Simulation summary

DFT (r2SCAN) predicts that LaNiGa in P2_1/c, No. 14 has a shear modulus of elasticity of 24.7 GPa, a modulus of elasticity of 65.8 GPa, a Poisson's ratio σ of 0.33, a calculated density of 7.13 g/cm³, a bulk modulus under hydrostatic loading of 64.7 GPa and a universal elastic anisotropy index of 1.6. DFT (r2SCAN) gives CrTi3Te6 in R-3 a shear modulus of elasticity of 28.6 GPa, a modulus of elasticity of 70.4 GPa, a Poisson's ratio σ of 0.23, a calculated density of 6.09 g/cm³, a bulk modulus under hydrostatic loading of 43.5 GPa and a universal elastic anisotropy index of 0.21.